Simulation summary

r²SCAN predicts that NiRuF6 (P312, No. 149) (-3% uniaxial strain along [1-100], other dimensions held) has an average DOS within approximately ±0.2 eV of the Fermi level of 0.613 states/eV per atom, a DOS spin polarization near E_F of -100 %, a maximum atom-resolved spin moment of 1.767 μB, a strain energy of 4.950 meV/atom and a uniaxial stress (+ tensile, − compressive) of -3.865 GPa.
HSE06 predicts that ζ′-Au5Sn (+1.5% shear strain between [0001] and [1-100]) has an average DOS within approximately ±0.2 eV of the Fermi level of 0.222 states/eV per atom.
LDA gives Y4PtAl3 (Pmm2, No. 25) (-3% biaxial strain in the (010) plane) an average DOS within approximately ±0.2 eV of the Fermi level of 0.873 states/eV per atom.
PBEsol gives ZrNbRu2Co2 (Imm2, No. 44) (on the lattice of TiNbRu2Co2) an average DOS within approximately ±0.2 eV of the Fermi level of 1.078 states/eV per atom.